Task: estimate the optB88-vdW//rev-vdW-DF2 result for EtCp(ads) → cyclo[C(CHCH3)CHCHCHCH](ads) + H(ads) on Ir(211) (remark: not checked against measurements).
Answer: energy of reaction with all species adsorbed separately -0.46 eV

Q: What does ωB97M-V//ωB97X-D3(BJ) give for the gas-phase dissociation Ge(OH)(hfac)⁻ → Ge(hfac)⁻ + OH (hfac: hexafluoroacetylacetonato) (remark: not checked against measurements; a ground state's spin is unsure)?
A: The dissociation energy D_0 is 4.43 eV.

Q: What does PBEsol on r2SCAN geometries give for interstitially incorporated Al in amorphous AlN (most stable site in each amorphous cell, cell-averaged) (remark: not checked against measurements; a learned potential made the glass; an electronic state is unsure; a charge between them is left out, as it didn't stay on the guest)?
A: The (+3/+1) level relative to the valence band maximum is 1.16 eV.

Task: estimate the r2SCAN-D4//ωB97X-D3(BJ) result for the metathesis reaction HfF4 + BH3 → HfHF3 + BH2F in the gas phase (remark: not checked against measurements).
Answer: reaction enthalpy ΔH_r (298 K) 69.7 kJ/mol

Q: What does HSE06 on r2SCAN geometries give for an extra Mg atom in organosilicate glass (SiCOH) with CH2 as a quarter of its bridges (total charge +2, E_F halfway between the band edges, sample mean over cells with the metal at each cell's lowest-energy site) (remark: not checked against measurements; the glass is a bond-switching model)?
A: The solution energy referenced to the isolated Mg atom is -0.60 eV.

Task: estimate the B2GP-PLYP-D3(BJ)//ωB97X-D3(BJ) result for the gas-phase dissociative electron attachment e⁻ + Pd(allyl)(OH) → Pd(OH)⁻ + allyl (remark: not checked against measurements).
Answer: thermochemical onset at 0 K 1.54 eV

Task: estimate the PBEsol ΔSCF on r2SCAN+rVV10 geometries result for an Al atom (in AlClH2N; bonded to N and Cl, and to 2 N of the surface) of the adsorbed product of the step N-AlMeCl* + NH3 → N-AlCl(NH2)* + CH4 (earlier: AlMe2Cl monomer binds at N-H and loses Me as CH4) on AlN(10-10) with 1 ML of NH2 on Al and 1 ML of H on N (1 ML = one per top-layer atom of that element) (adsorbed at an areal density of 1.08/nm²) (remark: not checked against measurements; the product may have lower forms).
Answer: Al 2p3/2 binding energy shift relative to Al bonded to 2 C and Cl in gas-phase AlMe2Cl -2.47 eV

Q: What does r2SCAN meta-GGA give for an O atom (neighbours Ga at 1.90 Å (which has 4 O), In at 2.13 Å (4 O), Ga at 2.19 Å (5 O), In at 2.37 Å (6 O); 2.39 Å from the defect) at interstitial H (charge 0; as H on metal; nearest metals In at 2.3 Å, Ga at 2.3 Å, In at 2.4 Å, Ga at 2.4 Å and Ga at 2.9 Å) in a-InGaZnO (In:Ga:Zn = 2:2:1) (remark: a learned potential made the glass; this form is never the stable one in HSE06)?
A: The integrated s spin density within the atom's PAW sphere is 0.003 electrons and the p-orbital spin population in the atom's PAW sphere is 0.071 electrons.

Q: What does HISS + one-dimensional multiphonon theory with HSE06 coupling give for a complex of an interstitial hydrogen atom and fluorine replacing oxygen in m-HfO2 (3-fold Hf-coordinated O site, mean distance 2.08 Å, total magnetic moment 0 μB for q = 0 and 1 μB for q = -1) (remark: one charge is never the lowest (negative U); from an extrapolated curve; such values missed their lab check badly, and real capture can be far faster)?
A: The direct multiphonon electron capture cross-section at 300 K, charge state 0 is 1.8e-16 cm².

Task: estimate the rev-vdW-DF2//r2SCAN+rVV10 result for tricarbonyl(trimethylenemethane)ruthenium adsorbed on a full inhibitor layer of trimethoxy(propyl)silane (bound by Si(nPr)(OMe)3 → SiC6H15O3* + ½ H2; 1.8 per nm²) on bare Pt(111) (1.67 nm² cell) (remark: not checked against measurements).
Answer: molecular E_ads, negative for exothermic adsorption -0.45 eV

Task: estimate the r2SCAN meta-GGA result for an interstitial nitrogen atom in zinc-blende Ge0.5Si0.5.
Answer: d_NN(N–Si) at q = +1 1.74 Å, d_NN(N–Si) at q = 0 1.72 Å and d_NN(N–Si) at q = -1 1.70 Å

Task: estimate the r2SCAN meta-GGA result for substitutional Pt on the Al sublattice at an anti-phase boundary on (110) in intermetallic NiAl (No. 221) (R = 1/2[1-11], after in-plane sliding away from the ideal structure).
Answer: Bader charge on Pt at the site closest to the fault plane -1.78 e, nearest-neighbor distance of Pt on the site nearest the fault plane 2.575 Å, QTAIM charge of Pt at a site remote from the fault -1.49 e, d_NN(Pt) far from the fault 2.603 Å and relaxation volume Ω_rel in the bulk-like region distant from the fault 2.8 Å³